| Compound | Space group | Case | Method | Remark | Substitution energy E_sub [eV] |
|---|---|---|---|---|---|
| Ir2Ga | P2/m | Rh substituting for Ir (next to 6 Ga and 7 Ir), 1 in 16 | DFT (r2SCAN) | - | -0.47 |
| Y8Sb3Te4S | #166 | Ge_Sb center, 1 in every 6 substituted | DFT (r2SCAN) | - | 0.03 |
| W2N | P63/mmc | C substituting for N, 1 in 8 | DFT-PBEsol | - | 0.92 |
| tantalum tetratelluride | #15 | Ag_Ta center, 1 in every 6 substituted | r2SCAN+SOC | doubtful: it includes the strain energy of another functional's geometry | 2.04 |
| cubic Laves phase TaCr2 | - | Re_Ta center, 1 in every 8 substituted | TM | doubtful: it includes the strain energy of another functional's geometry | 0.75 |
| ScCo | Pm-3m | Ti substituting for Sc, 1 in 16 | AM05 | doubtful: it includes the strain energy of another functional's geometry | -0.15 |
| BaSr3Sb2O | #107 | Cl_O center, 1 in every 5 substituted | SevenNet-l3i5 (machine-learned potential) | - | 2.11 |
| Mo3S2SeTe3 | Cm | In substituting for Mo (next to 1 S, 2 Se and 3 Te), 1 in 15 | r2SCAN+rVV10 | - | 3.53 |
| CrWCN | #156 | O_N center, 1 in every 9 substituted | DFT (LDA) | doubtful: it includes the strain energy of another functional's geometry | 0.91 |
| Mg3Cd3S4Te2 | #156 | Br_Te center (next to 3 Cd and 1 Mg), 1 in every 8 substituted | SevenNet-0 (machine-learned potential) | - | -1.09 |
| Heusler MgPd2Sb | - | Bi_Sb center, 1 in every 8 substituted | SevenNet-0 (machine-learned potential) | - | 0.52 |
| Ba2SrCa | F-43m | Sc substituting for Ca, 1 in 8 | DFT-PBEsol | - | 1.06 |
| BaZnPb | P63/mmc | Mg substituting for Zn, 1 in 8 | hybrid DFT (HSE06) | doubtful: it includes the strain energy of another functional's geometry | 0.02 |
| Pd3Se4 | #2 | Te_Se center (5-fold site), 1 in every 20 substituted | DFT (r2SCAN) | doubtful: it includes the strain energy of another functional's geometry | 0.07 |
| Nb5Cu4Si4 | #87 | Ge_Si center, 1 in every 12 substituted | DFT (r2SCAN) | - | 0.53 |
| Be2Ge2PAs3 | C2 | Pb substituting for Ge, 1 in 8 | r2SCAN+rVV10 | - | 1.01 |
| Sr2ZnO3 | #71 | S_O center (next to 1 Zn), 1 in every 15 substituted | r2SCAN+D4 | - | 2.22 |
| InGa2Al4N7 | #160 | Se_N center (site 5 of 7), 1 in every 21 substituted | vdW-DF3-opt1 | doubtful: it includes the strain energy of another functional's geometry | 3.72 |
| LaNi2O4 | #15 | Mg_La center, 1 in every 4 substituted | DFT-PBEsol | doubtful: it relaxed to a cell whose proportions differ from the given one's by over 8% | 3.71 |
| Nb3S4 | #176 | Mo_Nb center, 1 in every 12 substituted | PET-MAD-S 1.6 (machine-learned potential) | - | 1.27 |
| GeBi4Se7 | #164 | Sn_Bi center (site 2 of 2), 1 in every 12 substituted | r2SCAN+rVV10 | - | 0.30 |
| tausonite (strontium titanium oxide) | - | H_O center, 1 in every 24 substituted | MACE-MPA-0 (machine-learned potential) | - | 3.90 |
| Hf3TiTe8 | - | As substituting for Te (next to 3 Hf) in a sheet, 1 in 24 | DFT (r2SCAN) | - | 0.76 |
| Sc2Ir2O7 | Fd-3m | Bi substituting for Ir, 1 in 8 | DFT (r2SCAN) | - | 0.09 |
| CoPt3Ni2Si6 | #99 | Fe_Ni center (site 1 of 2), 1 in every 8 substituted | PET-OMat-S (machine-learned potential) | - | 0.11 |
| Pb4SnS3Se2 | #44 | Ag_Pb center (site 4 of 4), 1 in every 12 substituted | DFT (r2SCAN) | - | 1.36 |
| TiCr2 | Fd-3m | Nb substituting for Ti, 1 in 8 | DFT (r2SCAN) | - | -0.02 |
| Hf2VN3 | #164 | Ti_V center, 1 in every 4 substituted | hybrid DFT (HSE06) | doubtful | -1.96 |
| InAl3B2As6 | #1 | Si_B center (site 1 of 2), 1 in every 4 substituted | PET-OMat-S (machine-learned potential) | - | -1.03 |
| PdSe2 | Pa-3 | Lu substituting for Pd, 1 in 8 | DFT-PBEsol | - | -2.05 |
| Zr5Te4 | #87 | vanadium dopant on a Zr site (12-fold site), 1 in every 15 substituted | hybrid DFT (HSE06) | - | 0.92 |
| MgV2O4 | #156 | Sn_V center (site 6 of 6), 1 in every 12 substituted | r2SCAN+rVV10 | - | 3.25 |